r2SCAN+rVV10 gives the band of the O-H stretch of weakly hydrogen-bonded OH bonded to Si (the higher in wavenumber of 2 such; one mode per cell) at the reacting site before the step Hf-O-H* + ZrCl4 → Hf-O-ZrCl3* + HCl (earlier: HfCl4 binds at O-H and loses Cl as HCl, then H2O replaces the grafted group's Cl with OH, releasing HCl (three times)) on α-cristobalite SiO₂(101) slab bearing 4.9 single silanols (≡Si-OH) per square nanometer of surface (1.6 nm² cell) (remark: not checked against measurements) an I_IR per cell (E ⊥ surface) of 15 km/mol.

r2SCAN+rVV10 predicts that the band of the antisymmetric deformation of GeH3 bonded to Si (2 modes per cell) at the reacting site after the step GeH4(g) → GeH3* + H* (at the two atoms of one dimer (bare Si and bare Si)) on clean Si(001)-(2×1) surface (2.4 nm² cell) (remark: not checked against measurements; this method's intensities are noisy on Si and Ge, and weak ones by twofold or more; the product may have lower forms) has an I_IR per cell (E ⊥ surface) of 1.6 km/mol.